hexagonal AlN (P63mc) in which Ge substitutes for 1.39% of the Al (dopant concentration 6.7×10²⁰ cm⁻³), neutral dopants arranged periodically, fixed undoped r2SCAN cell, without spin-orbit interaction by r²SCAN (remark: not checked against measurements) → net magnetic moment per dopant 1 Bohr magnetons, local spin moment m_Ge 0.25 Bohr magnetons, mag. moment on the atoms bonded to Ge 0.45 Bohr magnetons
GaAs:Hf (F-43m, [Hf] = 1.4×10²¹ cm⁻³, 6.25% of the Ga sublattice), neutral dopants arranged periodically, fixed undoped r2SCAN cell, without spin-orbit interaction by HSE06 on r²SCAN geometries (remark: not checked against measurements) → net magnetic moment per dopant 1 Bohr magnetons, local spin moment m_Hf 0.43 Bohr magnetons, mag. moment on the atoms bonded to Hf -0.04 Bohr magnetons
γ-InSe (R3m) with N on 3.12% of the Se sites (5.3×10²⁰ cm⁻³), bulk layered crystal, periodic array of neutral dopants, site beside 3 In (in its layer's upper half, along z), at the undoped r2SCAN+rVV10 lattice, site symmetry 3m, no spin-orbit coupling by r²SCAN on r²SCAN+rVV10 geometries (remark: not checked against measurements; another form is close in energy, and other methods may prefer it; its carriers are neither clearly free nor bound) → net magnetic moment per dopant 0.95 Bohr magnetons, local spin moment m_N 0.38 Bohr magnetons, mag. moment on the atoms bonded to N -0.01 Bohr magnetons
InGaZnO4 (R3m) with Re on 11.1% of the Ga sites (1.4×10²¹ cm⁻³), crystal with Ga and Zn in separate layers, periodic array of neutral dopants, at the undoped r2SCAN lattice, site symmetry m, no spin-orbit coupling by TASK on r²SCAN geometries (remark: not checked against measurements; another form is close in energy, and other methods may prefer it) → net magnetic moment per dopant 4 Bohr magnetons, local spin moment m_Re 3.11 Bohr magnetons, mag. moment on the atoms bonded to Re 0.24 Bohr magnetons
SiGe (space group F-43m) doped with 2.2×10²⁰ cm⁻³ N occupying 0.926% of the Ge sublattice, chemically ordered alloy, ordered neutral dopants, lattice constants fixed at pristine r2SCAN values, dopant site symmetry 3m, SOC neglected by LAK on r²SCAN geometries (remark: not checked against measurements) → net magnetic moment per dopant 1 Bohr magnetons, local spin moment m_N 0.06 Bohr magnetons, mag. moment on the atoms bonded to N 0.26 Bohr magnetons
hexagonal MoTe₂ (2H, P63/mmc) with 6.25% F occupancy of the Te site (1.6×10²¹ F atoms/cm³), layered bulk, q = 0 dopants in a periodic supercell, cell fixed at the host r2SCAN+rVV10 lattice, dopant site 3m, spin-orbit coupling not included by TASK on r²SCAN+rVV10 geometries (remark: not checked against measurements; another form is close in energy, and other methods may prefer it) → net magnetic moment per dopant 0.96 Bohr magnetons, local spin moment m_F 0.00 Bohr magnetons, mag. moment on the atoms bonded to F 1.05 Bohr magnetons
Zn-substituted 3C-SiC (F-43m) at a doping level of 3.0×10²¹ atoms/cm³ (6.25% of C lattice positions), neutral dopants arranged periodically, fixed undoped r2SCAN cell, without spin-orbit interaction by LAK on r²SCAN geometries (remark: not checked against measurements) → net magnetic moment per dopant 2 Bohr magnetons, local spin moment m_Zn 0.43 Bohr magnetons, mag. moment on the atoms bonded to Zn 0.40 Bohr magnetons
InSb (space group F-43m) doped with 4.5×10²⁰ cm⁻³ Pb occupying 3.12% of the In sublattice, without spin-orbit coupling, r2SCAN+rVV10 cell size and shape kept as before doping, periodically spaced neutral dopants by TASK on r²SCAN geometries (remark: not checked against measurements; its carriers are neither clearly free nor bound) → net magnetic moment per dopant 0.66 Bohr magnetons, local spin moment m_Pb 0.07 Bohr magnetons, mag. moment on the atoms bonded to Pb 0.36 Bohr magnetons